compound, symmetry, functional, lattice constant a [Å], unit-cell edge length c [Å], density [g/cm^3], mean nearest-neighbor separation [Å], closest atom–atom distance [Å]
hexagonal LaIrGe, "P6₃/mmc, #194", DFT-r2SCAN, 4.256, 8.613, 9.926, 2.727, 2.457